{"compound": "bare non-crystalline InGaZnO4", "system": "O atom (in ClMoO2; bonded to Mo) of reacted MoO2Cl2 (split into ClMoO2 (on Ga and O) and Cl (on Zn)), surface coverage 0.86 nm⁻²", "method": "PBEsol ΔSCF on r2SCAN+rVV10 geometries", "remark": "not checked against measurements; one small patch, and a learned potential made the glass; other products may be lower; less sure, as electrons probably drifted into a level that the hole pulls down", "O 1s BE shift (reference: O attached to Mo in MoO2Cl2 vapor) [eV]": -0.77}